Q: What does mBEEF give for a (100) film of TaSiP (about 8 Å thick (on the ordered crystal's own axes), with W for the outermost Ta)?
A: The density of states within about 0.2 eV of the Fermi level is 0.215 states/eV per atom.

Task: estimate the HSE06+D3 result for an ultrathin sheet of β-arsenic tritelluride in R-3m, #166 (3-layer stack).
Answer: electron effective mass 0.06 m_e

Q: What does GGA-PBEsol give for a Ge_As center in tetragonal K2Ca2PAs in P4mm, #99 (1 out of 4)?
A: The substitution energy is 2.3 eV.

Q: What does DFT-LDA give for a Ge_Rh[0] center in tetragonal SrRhGe3 in I4mm, #107 (supercell size: 25 atoms)?
A: The density of states within about 0.4 eV of the Fermi level is 0.339 states/eV per atom.